First-principles data

When InAlTe2 (space group R-3m) is calculated with PW91, the density of states N(E) averaged over approximately EF ± 0.2 eV is 0.179 states/eV per atom and the mean magnitude of the group velocity on the Fermi surface is 6.869 10⁵ m/s. We ran HSE06@PBE on ordered In0.5Al0.5Sb (space group P-4m2, #115) (-2.25% biaxial (001) strain at constant perpendicular cell length) and found that its calculated bandgap energy is 1.16 eV. We ran r2SCAN meta-GGA on AgLiB2C2 (space group P-3m1, #164) and found that its E_form is -0.06 eV atom⁻¹. We ran SevenNet-0 (machine-learned potential) on Hf2MgO5 (space group Cmcm, #63) and found that its bulk modulus is 141 GPa. When Ni2YLaO6 (space group P4/mmm, #123) is calculated with DFT (PBEsol), the density of states N(E) averaged over approximately EF ± 0.2 eV is 0.302 states/eV per atom. We ran DFT (PBEsol) on β-TeO3 (-4.5% biaxial (0001) strain at constant perpendicular cell length) and found that its low-frequency dielectric constant is 13.7. When ordered Ge2.5Si0.5N4 (space group Pm, #6) ([001] axis strained uniaxially by -2%) is calculated with HSE06@PBE, the calculated bandgap energy is 3.82 eV. We ran mBJ on BaSnHfZrO6 (space group I-4) (remark: doubtful) and found that its hole eff. mass (directional harmonic avg.) is 1.178 mₑ. When In3AlGa2P6 (space group P31m) (+1% biaxial strain in the (0001) plane) is calculated with PBE+D4, the average electron effective mass is 0.14 mₑ. When CsCrBr3 (space group C2/m) is calculated with DFT (PBE) (remark: doubtful: it includes the strain energy of another functional's geometry), the E_form is -1.25 eV atom⁻¹. When NiPtRu2 (space group P3m1, #156) is calculated with SevenNet-0 (machine-learned potential), the cell volume per atom is 13.5 Å^3/atom. When NbTa5C6 (space group Cmmm, #65) is calculated with MACE-MPA-0 (machine-learned potential), the lowest optical phonon frequency at Γ (imaginary shown as negative) is 114.0 1/cm.